Simulation summary

cubic CaAcRh4 [F-43m] by isotropic Eliashberg theory in PBEsol => isotropic Eliashberg Tc 0.9 K
tetragonal LiGaCl4 [I-4] by r²SCAN+rVV10 => crystallographic density Dx 2.43 g/cm3, energy relative to competing phases 7 meV atom⁻¹, cohesive energy (E_coh) 3.31 eV atom⁻¹
orthorhombic LiGe2N3 [Cmc21] by PBEsol => lightest principal electron mass 0.27 m0, maximum directional electron effective mass 0.35 m0, electron density-of-states effective mass 0.31 m0, interband spacing to the next-higher band at the electron band edge 1.85 eV, minimum energy separation to the next conduction band for states near the CBM 1.75 eV, smallest principal effective mass of holes 1.11 m0
monoclinic Rb2Cr2O7 [C2/c] by DD-r²SCANH with spin-orbit coupling => calculated band gap Eg 6.21 eV
hexagonal Rh3InPb2 [P-6m2] by r²SCAN+rVV10 => E_f -0.23 eV atom⁻¹
rhombohedral NaSnBr3 [R3c] by HSE06 => calculated smallest direct band-gap energy Eg,dir 3.11 eV
Li2SbAs [P212121] by r2SCAN => electronic part of the relative permittivity (εel) 12.67, lowest optical phonon frequency at Γ 48 cm⁻¹, maximum zone-center phonon frequency with LO-TO splitting 335 cm⁻¹
hexagonal Th2ReTc3 [P63/mmc] by r2SCAN => E_f -0.10 eV atom⁻¹
monoclinic Na3DyCl6 [P21/c] by r²SCAN+rVV10 (remark: without LO-TO splitting) => highest-frequency Γ mode without LO–TO splitting 279 cm⁻¹
tetragonal NaLaSn2S4 [I-4m2], gap: own, wavelength: 589, thickness: 500 by r²SCAN with independent particles and r²SCAN+rVV10's gap, where absorption reaches 1 per μm (remark: by direct transitions alone, 0.15 eV above the indirect gap) => photon energy at α = 1 × 10⁴ cm⁻¹ 0.54 eV
hexagonal DyIr3B2 [P6/mmm] by r2SCAN => E_f -0.77 eV atom⁻¹
NaCaVO4 [Cmcm] by PBEsol, of the electrons alone, at long wavelengths => index of refraction (n) 1.835, birefringence Δn 0.034